Calculated properties

We ran r²SCAN+rVV10 on CsInSb4 (space group Pnma) (temperature: 300) and found that its lattice thermal conductivity along c at 300 K by the Boltzmann equation in r2SCAN is 0.59 W/(m K). When CuGaGe2P4 (space group #111) (temperature: 300) is calculated with r²SCAN+rVV10, the lattice thermal conductivity along c at 300 K by the Boltzmann equation in r2SCAN is 56.94 W/(m K) and the rise in the lattice thermal conductivity in r2SCAN with dispersion forces at 300 K with one isotope of each element is 11.2 %. We ran r²SCAN on ZnBe4Te5 (space group #160) (temperature: 300) and found that its lattice thermal conductivity along c at 300 K by the Boltzmann equation in r2SCAN is 12.48 W/(m K) and its rise in the lattice thermal conductivity in r2SCAN at 300 K with one isotope of each element is 24.9 %. When TaIrGe (space group F-43m) (temperature: 300) is calculated with r²SCAN, the lattice thermal conductivity along c at 300 K by the Boltzmann equation in r2SCAN is 34.78 W/(m K). We ran r²SCAN on LaTa3O6 (space group #182) (temperature: 300) and found that its lattice thermal conductivity along c at 300 K by the Boltzmann equation in r2SCAN is 7.98 W/(m K). When cristobalite-type BAsO4 (space group I-4) (temperature: 300) is calculated with r²SCAN, the lattice thermal conductivity along c at 300 K by the Boltzmann equation in r2SCAN is 37.51 W/(m K). We ran r²SCAN on LaFe6Pt2TlSb24 (space group #148) (temperature: 300) and found that its lattice thermal conductivity along c at 300 K by the Boltzmann equation in r2SCAN is 2.30 W/(m K). Experiment gives MgAl2O4 (Fd-3m) a thermal conductivity of 0.15 W/(cm K) (spinel, single crystal, 298 K). We ran r²SCAN on MgAl2O4 spinel (space group Fd-3m) (temperature: 300) and found that its lattice thermal conductivity along c at 300 K by the Boltzmann equation in r2SCAN is 35.79 W/(m K). When LiCd5As3Se (space group #73) (temperature: 300) is calculated with r²SCAN+rVV10, the lattice thermal conductivity along c at 300 K by the Boltzmann equation in r2SCAN is 0.42 W/(m K). When Ta9Os8AuSn3Sb6 (space group #157) (temperature: 300) is calculated with r²SCAN, the lattice thermal conductivity along c at 300 K by the Boltzmann equation in r2SCAN is 13.69 W/(m K). When LiTiRhSi (space group #216) (temperature: 300) is calculated with r²SCAN, the lattice thermal conductivity along c at 300 K by the Boltzmann equation in r2SCAN is 20.97 W/(m K). We ran r²SCAN on corundum-type Lu2S3 (temperature: 300) and found that its lattice thermal conductivity along c at 300 K by the Boltzmann equation in r2SCAN is 7.66 W/(m K). When Ba3(AsO4)2 (space group R-3m) (temperature: 300) is calculated with r²SCAN, the lattice thermal conductivity along c at 300 K by the Boltzmann equation in r2SCAN is 1.51 W/(m K). When B4 MgS (temperature: 300) is calculated with r²SCAN, the lattice thermal conductivity along c at 300 K by the Boltzmann equation in r2SCAN is 42.26 W/(m K). When TiGe2O6 (space group #136) (temperature: 300, grain: 20) is calculated with r²SCAN, the lattice thermal conductivity along c at 300 K by the Boltzmann equation in r2SCAN is 20.27 W/(m K). We ran r²SCAN on LiBe2AlS4 (space group #82) (temperature: 300, grain: 20) and found that its lattice thermal conductivity along c at 300 K by the Boltzmann equation in r2SCAN is 35.27 W/(m K). We ran r²SCAN on Cu3Au3Ta2Te8 (space group #160) (temperature: 300) and found that its lattice thermal conductivity along c at 300 K by the Boltzmann equation in r2SCAN is 1.78 W/(m K). When CsVO3 (space group #57) (temperature: 300) is calculated with r²SCAN, the lattice thermal conductivity along c at 300 K by the Boltzmann equation in r2SCAN is 1.71 W/(m K). When delafossite CuRhO2 (space group #166) (temperature: 300) is calculated with r²SCAN, the lattice thermal conductivity along c at 300 K by the Boltzmann equation in r2SCAN is 77.26 W/(m K) and the rise in the lattice thermal conductivity in r2SCAN at 300 K with one isotope of each element is 2.9 %. We ran r²SCAN on zinc-blende BeTe (temperature: 300) and found that its lattice thermal conductivity along c at 300 K by the Boltzmann equation in r2SCAN is 77.52 W/(m K). When TiGe3O8 (space group #65) (temperature: 300) is calculated with r²SCAN, the lattice thermal conductivity along c at 300 K by the Boltzmann equation in r2SCAN is 29.31 W/(m K). We ran r²SCAN on ZnGa2GeP4 (space group #82) (temperature: 300) and found that its lattice thermal conductivity along c at 300 K by the Boltzmann equation in r2SCAN is 56.14 W/(m K) and its rise in the lattice thermal conductivity in r2SCAN at 300 K with one isotope of each element is 9.9 %. When ZnSi7P2 (space group I-4m2) (temperature: 300, grain: 20) is calculated with r²SCAN, the lattice thermal conductivity along c at 300 K by the Boltzmann equation in r2SCAN is 21.90 W/(m K). We ran r²SCAN on Al2Rh4O9 (space group #150) (temperature: 300) and found that its lattice thermal conductivity along c at 300 K by the Boltzmann equation in r2SCAN is 17.52 W/(m K). When CsRh5S8 (space group #12) (temperature: 300) is calculated with r²SCAN, the lattice thermal conductivity along c at 300 K by the Boltzmann equation in r2SCAN is 1.65 W/(m K). We ran r²SCAN+rVV10 on SnGe2Te3 (space group #156) (temperature: 300) and found that its lattice thermal conductivity along c at 300 K by the Boltzmann equation in r2SCAN is 1.29 W/(m K). We ran r²SCAN on GaAlSi2As2 (space group P3m1) (temperature: 300) and found that its lattice thermal conductivity along c at 300 K by the Boltzmann equation in r2SCAN is 34.24 W/(m K). When Tl4Zr3Te8 (space group P4132) (temperature: 300) is calculated with r²SCAN+rVV10, the lattice thermal conductivity along c at 300 K by the Boltzmann equation in r2SCAN is 0.42 W/(m K). In experiments on B2O3 (amorphous), the thermal conductivity is 0.58 W/(m K) (300 K). We ran r²SCAN on B2O3 (space group Aea2) (temperature: 300) and found that its lattice thermal conductivity along c at 300 K by the Boltzmann equation in r2SCAN is 63.67 W/(m K). When scheelite-type HfGeO4 (temperature: 300) is calculated with r²SCAN, the lattice thermal conductivity along c at 300 K by the Boltzmann equation in r2SCAN is 9.65 W/(m K). When Cs3RbPb2Si2 (space group #112) (temperature: 300) is calculated with r²SCAN, the lattice thermal conductivity along c at 300 K by the Boltzmann equation in r2SCAN is 0.13 W/(m K). We ran r²SCAN+rVV10 on LiAlSi3As4 (space group #26) (temperature: 300) and found that its lattice thermal conductivity along c at 300 K by the Boltzmann equation in r2SCAN is 1.02 W/(m K).